Simulation summary

Ag2Cu3 (R-3m), (10-11)-oriented surface, 7.0 Å film
functional: DFT-PBEsol
surface energy: 1.31 J/m²

Cd2Hg3S2Te3 (R3m), (11-20) surface, 6.6 Å film
functional: DFT-PBEsol
surface energy: 0.22 J/m²

NaPdTl2F6 (I4/mmm), (100)-oriented surface, 11.9 Å film
functional: DFT-r2SCAN
surface energy: 0.35 J/m²

WAlO4 (Cmmm), (100)-oriented surface, 6.3 Å film
functional: PET-OMat-S (machine-learned potential)
surface energy: 1.70 J/m²

Pt4Pd3 (Immm), (100)-oriented surface, 4.1 Å film
functional: DFT-r2SCAN
surface energy: 2.08 J/m²

Ca3Pd4Bi2 (C2/m), (001)-oriented surface, 8.9 Å film
functional: DFT-r2SCAN
surface energy: 0.81 J/m²

CdHg4Te5 (Imm2), (100) surface, 4.6 Å film
functional: DFT-r2SCAN
surface energy: 0.14 J/m²

SrBiAs (Cmcm), (001)-oriented surface, 4.3 Å film
functional: HSE12
remark: doubtful: it includes the strain energy of another functional's geometry
surface energy: 0.46 J/m²

CaYPt2 (Amm2), (010) surface, 9.6 Å film
functional: optB88-vdW
remark: doubtful: it includes the strain energy of another functional's geometry
surface energy: 1.50 J/m²

Ca3Co4Ga2 (C2/m), (001)-oriented surface, 7.7 Å film
functional: DFT-PBEsol
surface energy: 1.21 J/m²

Sr4BiTe2Br (I4/mmm), (100)-oriented surface, 9.9 Å film
functional: AM05
remark: doubtful: it includes the strain energy of another functional's geometry
surface energy: 0.34 J/m²

BaMgAgGa (R3m), (11-20)-oriented surface, 4.7 Å film
functional: PET-OMat-S (machine-learned potential)
surface energy: 0.51 J/m²

Na2ZrTeO6 (R-3), (11-20)-oriented surface, 8.3 Å film
functional: DFT-HSE06
surface energy: 1.38 J/m²

Ru2NiAl2 (I4mm), (110)-oriented surface, 4.2 Å film
functional: PET-OMat-S (machine-learned potential)
surface energy: 1.90 J/m²

MnCo3Al2 (P4/mmm), (101) surface, 8.0 Å film
functional: PET-OMat-S (machine-learned potential)
surface energy: 2.62 J/m²

Sc5Ru4Au (P4/mmm), (110)-oriented surface, 9.1 Å film
functional: r2SCAN+SOC
remark: doubtful: it includes the strain energy of another functional's geometry
surface energy: 1.93 J/m²